With DFT-r2SCAN, we obtain for BaNi2Al5 in Immm a hyperbolic bandwidth of 0.00 eV and an average interband contribution to Im(ε) in the 800–2500 nm range of 32.
With DFT-r2SCAN, we obtain for LuZn3 in Pnma a hyperbolic bandwidth of 0.00 eV and an average interband contribution to Im(ε) in the 800–2500 nm range of 39.
With DFT-r2SCAN, we obtain for Mg2Pd4InSn in R-3m a hyperbolic bandwidth of 0.00 eV and an average interband contribution to Im(ε) in the 800–2500 nm range of 11.
With r2SCAN+rVV10, we obtain for Ba2NiRhBi4 in Amm2 a hyperbolic bandwidth of 0.00 eV and an average interband contribution to Im(ε) in the 800–2500 nm range of 30.
With DFT-r2SCAN, we obtain for AgZn5 in Amm2 a hyperbolic bandwidth of 0.00 eV and an average interband contribution to Im(ε) in the 800–2500 nm range of 34.
With DFT-r2SCAN, we obtain for ordered Sr0.5Ca0.5GaSn in P63/mmc a hyperbolic bandwidth of 0.02 eV and an average interband contribution to Im(ε) in the 800–2500 nm range of 15.
Calculations on BaRh2In5 in Immm with DFT-r2SCAN yield a hyperbolic bandwidth of 0.00 eV and an average interband contribution to Im(ε) in the 800–2500 nm range of 35.
Calculations on ordered SrGa0.5Al1.5 in Pmm2 with DFT-r2SCAN yield a hyperbolic bandwidth of 0.00 eV and an average interband contribution to Im(ε) in the 800–2500 nm range of 17.
Calculations on Y2Sc3 in R-3m with DFT-r2SCAN yield a hyperbolic bandwidth of 0.00 eV and an average interband contribution to Im(ε) in the 800–2500 nm range of 29.
With DFT-r2SCAN, we obtain for Ta4Nb5Rh2 in C2/m a hyperbolic bandwidth of 0.00 eV and an average interband contribution to Im(ε) in the 800–2500 nm range of 70.
Calculations on La3RhGa in C2/m with DFT-r2SCAN yield a hyperbolic bandwidth of 0.00 eV and an average interband contribution to Im(ε) in the 800–2500 nm range of 40.
With DFT-r2SCAN, we obtain for Y3Ni3Al in Cmcm a hyperbolic bandwidth of 0.00 eV and an average interband contribution to Im(ε) in the 800–2500 nm range of 43.
With r2SCAN+rVV10, we obtain for BaSrCuGa in R3m a hyperbolic bandwidth of 0.00 eV and an average interband contribution to Im(ε) in the 800–2500 nm range of 35.
With DFT-r2SCAN, we obtain for LaPdPtAl in R3m a hyperbolic bandwidth of 0.00 eV and an average interband contribution to Im(ε) in the 800–2500 nm range of 35.
With DFT-r2SCAN, we obtain for La2Pd4Sn3Sb in P-4m2 a hyperbolic bandwidth of 0.00 eV and an average interband contribution to Im(ε) in the 800–2500 nm range of 29.
With DFT-r2SCAN, we obtain for Y2MnAg in P4/mmm a hyperbolic bandwidth of 0.00 eV and an average interband contribution to Im(ε) in the 800–2500 nm range of 29.
With DFT-r2SCAN, we obtain for Ca2PdCu4Ge3 in P-4m2 a hyperbolic bandwidth of 0.00 eV and an average interband contribution to Im(ε) in the 800–2500 nm range of 35.
Calculations on Ag4Zn2Al5 in C2/m with DFT-r2SCAN yield a hyperbolic bandwidth of 0.00 eV and an average interband contribution to Im(ε) in the 800–2500 nm range of 49.
With DFT-r2SCAN, we obtain for Sc6Ag5 in Immm a hyperbolic bandwidth of 0.00 eV and an average interband contribution to Im(ε) in the 800–2500 nm range of 34.
With DFT-r2SCAN, we obtain for SrLaRh2Ga4 in Amm2 a hyperbolic bandwidth of 0.00 eV and an average interband contribution to Im(ε) in the 800–2500 nm range of 36.
Calculations on Mn3Ni4Al in I4/mmm with DFT-r2SCAN yield a hyperbolic bandwidth of 0.00 eV and an average interband contribution to Im(ε) in the 800–2500 nm range of 15.
Calculations on MgCuAu4Al2 in R-3m with DFT-r2SCAN yield a hyperbolic bandwidth of 0.00 eV and an average interband contribution to Im(ε) in the 800–2500 nm range of 21.
With r2SCAN+rVV10, we obtain for InSn2Se3 in Immm a hyperbolic bandwidth of 0.00 eV and an average interband contribution to Im(ε) in the 800–2500 nm range of 21.
Calculations on SrCuAl in P4/nmm with DFT-r2SCAN yield a hyperbolic bandwidth of 0.00 eV and an average interband contribution to Im(ε) in the 800–2500 nm range of 19.